First-principles data

rev-vdW-DF2 run on Sb2S2Te, isolated sheet finished: formation energy = -0.16 eV/atom
r²SCAN run on Al4IrNiLu2 [C2/m], superlattice with a 2 + 2 repeat finished: formation energy = -0.81 eV/atom
r2SCAN+SOC run on Al3Rh2Ir [P4/mmm] (remark: doubtful: it includes the strain energy of another functional's geometry) finished: formation energy = -1.11 eV/atom
WC run on Al2Rh [Fm-3m] finished: formation energy = -0.66 eV/atom